Computed values

Formula	Space group	Method	Result
orthorhombic Ga<sub>9</sub>Ni<sub>2</sub>Mg<sub>3</sub>	Immm	DFT (r2SCAN)	electrons per atom (filled shells, Ni 3d) 8.9; band centre from the Fermi level (filled shells, Ni 3d) -2.12 eV; electrons per atom (filled shells, Ga 4s) 1.1; band centre from the Fermi level (filled shells, Ga 4s) -7.00 eV; electrons per atom (filled shells, Ga 4p) 2.5; band centre from the Fermi level (filled shells, Ga 4p) -3.99 eV
tetragonal Ir<sub>3</sub>HfSc<sub>2</sub>	P4/mmm	DFT (r2SCAN)	resistivity times mean free path along worst axis 33.6 ×10⁻¹⁶ Ω m²
YAu3	P63/mmc	DFT (r2SCAN)	resistivity times mean free path along worst axis 16.1 ×10⁻¹⁶ Ω m²
orthorhombic Ga<sub>5</sub>Au<sub>2</sub>Sr	Immm	DFT (r2SCAN)	colour CIELAB (L*) 86; colour CIELAB (a*) -1; colour CIELAB (b*) 2; colour CIELAB (C*) 2
rhombohedral Co<sub>3</sub>Hf<sub>2</sub>Sc<sub>2</sub>	R-3m	DFT (r2SCAN)	shear modulus 57.9 GPa; Young's modulus 147 GPa; Poisson ratio 0.27; density 8.63 g/cm³; hydrostatic bulk modulus 105 GPa; universal anisotropy index 0.65
V3MnRu2	P4/mmm	DFT (r2SCAN)	states at the Fermi level per eV per atom of its element (V 3d) 0.99; states at the Fermi level per eV per atom of its element (Mn 3d) 0.49; states at the Fermi level per eV per atom of its element (Ru 4d) 0.63
monoclinic BiBa<sub>3</sub>Sb	P2<sub>1</sub>/c	r2SCAN shifted to the HSE06 gap+SOC	refractive index at long wavelengths 3.18; electronic permittivity 10.1; refractive index at 589 nm 3.16; birefringence at long wavelengths 0.100; birefringence at 589 nm 0.087; onset of direct absorption at 1 per μm 1.04 eV
triclinic C<sub>19</sub>H<sub>24</sub>N<sub>4</sub>O<sub>3</sub>	P1	r2SCAN+rVV10	distance to the next valence band 0.04 eV